V2AlC [P63/mmc], Na migration by the interstitial mechanism
functional: r²SCAN
m_Na at the TS: 0 Bohr magnetons
relaxation volume at the saddle point: 19.2 Å^3
shortest Na-Al interatomic distance at the saddle point: 2.21 Å
shortest Na-V interatomic distance at the saddle point: 2.67 Å